First-principles data

[r2SCAN molecular dynamics] GaN(0001) with 0.75 ML Cl (three per four top-layer Ga atoms), one impact of a neutral 35 eV Ar atom, θi = 0°, aim point 0.1 Å off the centre of the largest gap between the top atoms, impact parameters 0.89 Å to Ga (0.1 Å below the top) and 0.96 Å to N (0.7 Å below the top), T = 0 K (remark: not checked against measurements; one trajectory, not a mean): kinetic energy of the reflected Ar = 2.59 eV, share of its energy that the reflected Ar keeps = 7.4 %, exit angle of the reflected Ar (from the normal) = 18 degrees, scattering angle of the reflected Ar (from its incident direction) = 162 degrees
[r2SCAN molecular dynamics] initially adsorbate-free p(2×2) asymmetric-dimer Si(100) slab with F added at an areal density of 13.5 nm⁻², one impact of a neutral 15 eV Ar atom, polar angle 0°, aim 0.1 Å from highest Si, trajectory clearing an F at 0.8 Å above the top by 1.30 Å and an F at 0.6 Å above the top by 1.50 Å, T_slab = 0 K (remark: not checked against measurements; the total energy wasn't well conserved; one trajectory, not a mean): kinetic energy of the reflected Ar = 1.85 eV, share of its energy that the reflected Ar keeps = 12.3 %